First-principles data

r2SCAN+rVV10 predicts that SrSn (111) grown on SrS (100) (remark: this method failed a lab check: work of separation) has a work of interfacial separation of 0.424 J/m2.

r2SCAN+rVV10 predicts that ScGe (001) grown on AlGaN2 (010) [wurtzite (10-10)] (remark: this method failed a lab check: work of separation) has a work of interfacial separation of 2.58 J/m2.

r2SCAN+rVV10 predicts that KCl (100) grown on HfGeO4 (001) has a work of interfacial separation of 0.281 J/m2, a smallest cross-interface atomic separation of 2.75 angstrom and an interface dipole barrier of -1.01 eV.

r2SCAN+rVV10 predicts that VN (100) grown on Ta2B (001) has a work of interfacial separation of 4.17 J/m2, a smallest cross-interface atomic separation of 2.10 angstrom and a CPD of -1.23 eV.

r2SCAN+rVV10 gives Cmcm CaAg(001) on Cmcm ZrGe2(010) a work of interfacial separation of 2.38 J/m2, a smallest cross-interface atomic separation of 2.68 angstrom and a CPD of -2.03 eV.

r2SCAN+rVV10 predicts that Na2S (111) grown on MgF2 (101), lattice match 3 has a work of interfacial separation of 0.310 J/m2, a smallest cross-interface atomic separation of 2.26 angstrom and an interface dipole barrier of -0.514 eV.

r2SCAN+rVV10 gives TbTe (100) grown on V (100), lattice match 3 a work of interfacial separation of 1.83 J/m2, a smallest cross-interface atomic separation of 2.66 angstrom and a CPD of -0.846 eV.

r2SCAN+rVV10 gives TaC (100) grown on NaScO2 (10-14) (remark: this method failed a lab check: work of separation) a work of interfacial separation of 2.36 J/m2.

r2SCAN+rVV10 predicts that Fm-3m Al(111) on R-3m PdCoO2(0001) has a work of interfacial separation of 6.12 J/m2, a smallest cross-interface atomic separation of 2.49 angstrom and a CPD of -0.417 eV.

r2SCAN+rVV10 gives CuGaS2 (110) grown on t-ZrO2 (100) a work of interfacial separation of 1.26 J/m2, a smallest cross-interface atomic separation of 1.89 angstrom and an interface dipole barrier of 2.31 eV.

r2SCAN+rVV10 gives Im-3m Ta(110) on C2/c SrGeO3(100), fit 3 (remark: this method failed a lab check: work of separation) a work of interfacial separation of 1.16 J/m2.

r2SCAN+rVV10 predicts that Ag3PS4 (100) grown on AlAs (110) has a work of interfacial separation of 0.699 J/m2, a smallest cross-interface atomic separation of 2.36 angstrom and an interface dipole barrier of -0.665 eV.